First-principles data

[HSE06 hybrid DFT] hexagonal Ca2CuZn2As3 (P63/mmc): net magnetic moment μ = 0.00 Bohr magnetons per atom
[r2SCAN+rVV10] rhombohedral RbZrS2 (R-3m): net magnetic moment μ = 0.00 Bohr magnetons per atom
[r2SCAN+rVV10] tetragonal Cs2CuAuCl6 (I4/mmm): net magnetic moment μ = 0.00 Bohr magnetons per atom
[r2SCAN meta-GGA] Gd6Hg2N (P4/mmm): net magnetic moment μ = 5.13 Bohr magnetons per atom
[r2SCAN meta-GGA] monoclinic LiCuO2 (P21/c): net magnetic moment μ = 0.00 Bohr magnetons per atom
[r2SCAN meta-GGA] InTa3O9 (P-1): net magnetic moment μ = 0.00 Bohr magnetons per atom
[DFT (PBE)] tetragonal Rb4Li2Gd3H11 (I4mm): net magnetic moment μ = 0.00 Bohr magnetons per atom
[r2SCAN+rVV10] BiRhSe (P213): net magnetic moment μ = 0.00 Bohr magnetons per atom